Task: estimate the r²SCAN result for perovskite-type Rh₃LuB.
Answer: CIELAB lightness L* 79, a* coordinate in CIELAB color space 2, CIELAB b* -7 and CIELAB chroma C* 7

Task: estimate the r²SCAN result for Cu₄MnZr (space group F-43m, no. 216).
Answer: CIELAB lightness L* 80, a* coordinate in CIELAB color space 0.00, CIELAB b* 5 and CIELAB chroma C* 5

Task: estimate the r²SCAN result for ordered LaRh₂Ga₁.₅Al₀.₅ (space group P-4m2, no. 115).
Answer: CIELAB lightness L* 79, a* coordinate in CIELAB color space -3, CIELAB b* 0.00 and CIELAB chroma C* 3

Task: estimate the r²SCAN result for Rh₃ZrCa₂ (space group Cmmm, no. 65).
Answer: CIELAB lightness L* 75, a* coordinate in CIELAB color space 0.00, CIELAB b* 12 and CIELAB chroma C* 12

Task: estimate the r²SCAN result for CuLaON (space group P4/nmm, no. 129).
Answer: CIELAB lightness L* 53, a* coordinate in CIELAB color space 0.00, CIELAB b* -7 and CIELAB chroma C* 7

Q: What does r²SCAN give for Nb₂BAs (space group P6₃/mmc, no. 194)?
A: The CIELAB lightness L* is 73, the a* coordinate in CIELAB color space is 3, the CIELAB b* is -1 and the CIELAB chroma C* is 3.

Q: What does r²SCAN give for InPt₇Si₂ (space group I4/mmm, no. 139)?
A: The CIELAB lightness L* is 81, the a* coordinate in CIELAB color space is 1, the CIELAB b* is 1 and the CIELAB chroma C* is 2.

Q: What does r²SCAN give for AlGaSc (space group P6₃/mmc, no. 194)?
A: The CIELAB lightness L* is 76, the a* coordinate in CIELAB color space is 6, the CIELAB b* is -2 and the CIELAB chroma C* is 6.